First-principles data

| compound | symmetry | theory | result |
|---|---|---|---|
| BaCaCoO4 | P21/m | r2SCAN+U | m_h at 5° to [001] 23 m0; effective mass of holes in the b direction 26 m0; hole effective mass at 5° from the normal to the bc plane 33 m0 |
| Li2CaTa2O7 | #63 | r²SCAN | m*_h,∥c 3.7 m0; hole effective mass along a 5.0 m0; effective mass of holes in the b direction 6.4 m0 |
| Li4NiMoO6 | #5 | r2SCAN+U | effective hole mass 5° away from the [101] direction 1.7 m0; effective mass of holes in the b direction 2.6 m0; effective hole mass 5° away from the [10−1] direction 6.3 m0 |
| Y2MgVO6 | #148 | r2SCAN+U | hole effective mass m_h* in the (001) plane 8.2 m0; m*_h,∥c 10 m0 |
| La2AgPdO6 | #2 | r²SCAN | effective hole mass 12° away from the [111] direction 0.79 m0; effective hole mass 14° away from the [11−1] direction 1.2 m0; effective hole mass 5° away from the [1−10] direction 19 m0 |
| CsScV2O7 | #5 | r²SCAN | effective mass of holes in the b direction 2.4 m0; effective hole mass 2° away from the [101] direction 7.7 m0; effective hole mass 18° away from the [10−1] direction 11 m0 |
| C7H6ClNO2 | #2 | r2SCAN+rVV10 | hole band mass in a direction inclined at 4° to [100] 5.1 m0; m_h* (5° from b*) 8.9 m0; hole effective mass at 4° from the c* axis 41 m0 |
| K2ThTe3O12 | #62 | r²SCAN | effective mass of holes in the b direction 5.3 m0; m*_h,∥c 5.7 m0; hole effective mass along a 23 m0 |
| AgTaF6 | P42/mcm | r²SCAN | hole effective mass m_h* in the (001) plane 6.6 m0; m*_h,∥c 7.3 m0 |
| Li3CaCuN2 | #74 | r²SCAN | hole effective mass along a 0.59 m0; effective mass of holes in the b direction 3.6 m0 |
| K2Sb2(SO4)F6 | #14 | r²SCAN | effective mass of holes in the b direction 2.4 m0; effective hole mass 23° away from the [101] direction 4.3 m0 |
| C8H14O5 | #4 | r2SCAN+rVV10 | hole effective mass along a 2.0 m0; effective mass of holes in the b direction 4.9 m0; m_h* (⊥ ab plane) 8.7 m0 |
| C14H14N2O4 | #2 | r2SCAN+rVV10 | effective hole mass 2° away from the [110] direction 7.2 m0; effective hole mass 9° away from the [1−10] direction 47 m0 |
| BaYAgTe2Se | C2/m | r2SCAN+rVV10 | effective mass of holes in the b direction 0.22 m0; m_h at 23° to [001] 0.90 m0; effective hole mass 12° away from the [101] direction 2.2 m0 |
| Cs3Sc2As3 | #11 | r2SCAN+rVV10 | m_h at 3° to [001] 0.64 m0; effective mass of holes in the b direction 0.66 m0; hole effective mass at 3° from the normal to the bc plane 1.6 m0 |
| NpH2Cl8 | #12 | r2SCAN+rVV10 | effective mass of holes in the b direction 1.4 m0; effective hole mass 6° away from the [101] direction 5.9 m0; hole effective mass at 22° from the c* axis 16 m0 |
| Fr4AmO4 | #12 | r2SCAN+rVV10 | effective mass of holes in the b direction 0.49 m0 |
| Sn3MoF9 | #9 | r2SCAN+U | hole effective mass at 7° from the normal to the bc plane 6.2 m0; m_h at 7° to [001] 12 m0; effective mass of holes in the b direction 19 m0 |
| double perovskite Sr2CaMoO6 | - | r²SCAN | hole band mass in a direction inclined at 3° to [100] 8.5 m0; effective mass of holes in the b direction 12 m0; hole effective mass at 3° from the c* axis 16 m0 |
| C12H30Cl2N2NiO6 | P-1 | r2SCAN+rVV10 | m_h at 8° to [001] 7.8 m0; effective hole mass 13° away from the [1−10] direction 35 m0; effective hole mass 26° away from the [110] direction 43 m0 |
| NpHfS4 | #12 | r2SCAN+rVV10 | m_h at 10° to [001] 2.4 m0; effective mass of holes in the b direction 6.0 m0; hole effective mass at 10° from the normal to the bc plane 12 m0 |
| PuSI | #59 | r2SCAN+rVV10 | hole effective mass along a 0.44 m0; effective mass of holes in the b direction 0.57 m0; m*_h,∥c 2.9 m0 |
| Cs3PbMn2Cl9 | #164 | r2SCAN+U+rVV10 | hole effective mass m_h* in the (001) plane 1.2 m0; m*_h,∥c 9.1 m0 |
| CoMnTeO6 | #102 | r2SCAN+U | hole effective mass m_h* in the (001) plane 2.5 m0; m*_h,∥c 3.8 m0 |
| ZnMn2SnO6 | R3 | r2SCAN+U | hole effective mass m_h* in the (001) plane 1.2 m0; m*_h,∥c 1.6 m0 |
| Ba2Ag(PO4)2 | #12 | r²SCAN | effective mass of holes in the b direction 1.9 m0; hole band mass in a direction inclined at 5° to [100] 5.5 m0; hole effective mass at 5° from the c* axis 49 m0 |
| Ba3Sr3As4P2 | #189 | r2SCAN+rVV10 | hole effective mass m_h* in the (001) plane 1.1 m0; m*_h,∥c 0.49 m0 |
| PbIBr | #156 | r2SCAN+rVV10 | hole effective mass m_h* in the (001) plane 1.3 m0; m*_h,∥c 1.0 m0 |
| Zn2SnS4 | P-42m | r²SCAN | hole effective mass m_h* in the (001) plane 1.0 m0; m*_h,∥c 0.83 m0 |
| RaW(PO4)2 | #12 | r2SCAN+U | hole effective mass at 3° from the normal to the bc plane 6.0 m0; effective mass of holes in the b direction 8.0 m0; m_h at 3° to [001] 33 m0 |
| Mn3OF5 | #2 | r2SCAN+U | effective hole mass 9° away from the [1−10] direction 1.6 m0; effective hole mass 23° away from the [110] direction 5.4 m0; effective hole mass 11° away from the [101] direction 7.9 m0 |
| HgCdSe2 | Cm | r2SCAN+rVV10 | effective mass of holes in the b direction 0.60 m0; hole effective mass at 10° from the c* axis 0.72 m0; hole band mass in a direction inclined at 10° to [100] 0.83 m0 |